single O2 molecule in an interstitial position in amorphous InGaZnO4, averaged over sites bordering voids by HSE06 (relaxed in HSE06) + transition-state theory with r2SCAN prefactors (remark: a learned potential made the glass; not checked against measurements; it may sooner change its charge at most sites; a lower hop is often missed; one hop doesn't show how mobile it is) → log10 of the lowest-barrier hop rate per second for O2 migration, charge 0, at 100 °C -15.8, log10 of the lowest-barrier hop rate per second for O2 migration, charge 0, at 250 °C -7.8, log10 of the lowest-barrier hop rate per second for O2 migration, charge 0, at 400 °C -3.3